First-principles data

1. orthorhombic HfO2 (Pca2_1, No. 29), point defect F_O, charge 0, spin 1/2, on the O site with 3 Hf at a mean 2.10 Å, about C1 symmetry, nucleus: Hf with 7 O at 2.06 to 2.25 Å, 3.16 Å from the atom with the most spin: r2SCAN on HSE06 geometries (remark: hardly checked against measurements for such a metal; this charge is never the stable one; the electron may be partly the host's own; the orbital term is left out, and may be large; the isotropic part lacks core polarization) isotropic ¹⁷⁷Hf hyperfine coupling a -10.5 MHz, axial ¹⁷⁷Hf hyperfine coupling b (A∥ = a + 2b) 7.11 MHz
2. HfZrO4 (Pc), Ga on Hf's site, polar orthorhombic phase, Hf and Zr in alternate (001) planes, charge 0, spin 1/2, about C1 symmetry, nucleus: Hf with 7 O at 2.02 to 2.36 Å, 2.36 Å from the atom with the most spin: hybrid DFT (HSE06) (remark: a lower, rearranged state exists; the isotropic part lacks core polarization) isotropic ¹⁷⁷Hf hyperfine coupling a -12.4 MHz, axial ¹⁷⁷Hf hyperfine coupling b (A∥ = a + 2b) -0.47 MHz
3. hafnon (HfSiO4), point defect B_Si, charge 0, spin 1/2, about Cs symmetry, nucleus: Hf with 8 O at 2.08 to 2.37 Å, 2.37 Å from the atom with the most spin: DD-PBE0 on HSE06 geometries (remark: the isotropic part lacks core polarization) isotropic ¹⁷⁷Hf hyperfine coupling a -9.98 MHz, axial ¹⁷⁷Hf hyperfine coupling b (A∥ = a + 2b) -0.50 MHz